Calculated properties

r2SCAN molecular dynamics gives the Si primary knock-on atom (PKA) in silica (180-atom α-quartz-type supercell at 0 K, 35.7 eV transferred to a primary knock-on atom with 4 bonded O neighbors, impulse tilted approx. 3° from [11-20] and 56° from the direction toward one of them, Si atom at forward distance 4.9 Å and perpendicular distance 0.3 Å, individual trajectory) a distance between the recoiling atom and its original site 3.59 fs into the recoil of 0.55 Å, a distance between the recoiling atom and its original site 5.06 fs into the recoil of 0.76 Å, a distance between the recoiling atom and its original site 7.37 fs into the recoil of 1.07 Å, a distance between the recoiling atom and its original site 11.52 fs into the recoil of 1.60 Å, a distance between the recoiling atom and its original site 16.96 fs into the recoil of 2.22 Å and a distance between the recoiling atom and its original site 24.45 fs into the recoil of 2.90 Å.

r2SCAN molecular dynamics gives a recoiling B atom in BN (F-43m) (bonded to 4 N, 184-atom cell at 0 K, kicked about 3° off [110], 38° from pointing at a bonded neighbour, on a line that passes 0.1 Å from the B atom 2.5 Å ahead, one trajectory after a recoil of 27.1 eV) a distance between the recoiling atom and its original site 23.72 fs into the recoil of 2.36 Å, a distance between the recoiling atom and its original site 35.09 fs into the recoil of 2.66 Å, a distance between the recoiling atom and its original site 52.34 fs into the recoil of 2.72 Å, a distance between the recoiling atom and its original site 77.36 fs into the recoil of 2.74 Å and a distance between the recoiling atom and its original site 114.63 fs into the recoil of 3.04 Å.

r2SCAN molecular dynamics predicts that the Si primary knock-on atom (PKA) in disilicon dinitride oxide (sinoite, axes c < b < a, struck atom with 3 N and 1 O bonds, 200-atom supercell at 0 K, kick tilted about 3° from [100], 59° from aiming at a bonded neighbour, straight-line impact parameter 1.5 Å relative to the N atom 0.9 Å ahead, single MD run after a 51.4 eV kick) has a distance between the recoiling atom and its original site 36.26 fs into the recoil of 4.84 Å, a distance between the recoiling atom and its original site 55.27 fs into the recoil of 4.74 Å, a distance between the recoiling atom and its original site 83.15 fs into the recoil of 4.68 Å, a distance between the recoiling atom and its original site 123.01 fs into the recoil of 4.44 Å, a distance between the recoiling atom and its original site 184.8 fs into the recoil of 4.77 Å and a distance between the recoiling atom and its original site 276.53 fs into the recoil of 5.31 Å.